Simulation summary

crystal  symmetry  system  method  remark  result
Cs2Cu2Br3Cl3  Fmm2  -  PET-OMAD-S (machine-learned potential)  -  shear modulus (Hill average) 9.06 GPa; Young's modulus (Hill average) 22.84 GPa; Poisson's ratio (Hill average) 0.261; longitudinal speed of sound in a polycrystal 2.510 km/s; transverse speed of sound in a polycrystal 1.428 km/s; elastic Debye temperature 156.3 K
Ru2Ni  Fm-3m  -  revPBE  -  density of states within about 0.2 eV of the Fermi level 1.750 states/eV per atom; mean Fermi velocity 3.256 10⁵ m/s
CdHgSeTe  R3m  +3% (0001) biaxial strain  PBE+D3(BJ)  without LO-TO splitting  highest zone-center phonon 157 cm-1
Ru2Pt  R32  -  r2SCAN+rVV10  -  density of states within about 0.2 eV of the Fermi level 1.012 states/eV per atom